{"formula": "SnGe₈Si₃", "sg": "P1, no. 1", "case": "aluminum-for-germanium substitution (AlGe) (site 6 of 8), 1 of 16 replaced", "xc": "WC", "remark": "doubtful: it includes the strain energy of another functional's geometry", "energy of substitution [eV]": 0.41}
{"formula": "Pd₆InSb (palladium indium antimonide)", "sg": "P4/mmm, no. 123", "case": "neutral antimony monovacancy (VSb), 32-atom host supercell, chemical potentials taken from the elemental phases", "xc": "rev-vdW-DF2", "remark": "doubtful: it includes the strain energy of another functional's geometry", "defect formation energy [eV]": 3.04}
{"formula": "In₆P₂As₃Sb", "sg": "P1, no. 1", "case": "neutral antimony antisite on the arsenic site (SbAs) (site 2 of 3), cell size N_atoms = 24", "xc": "r2SCAN", "average outward displacement of the defect's nearest neighbors [Å]": 0.116, "largest atomic shift in the host crystal [Å]": 0.183}
{"formula": "Ti2Ni2GeSi", "sg": "Pmc21", "case": "(010) surface, 21.1 Å film", "xc": "r2SCAN+rVV10", "work function [eV]": 4.01}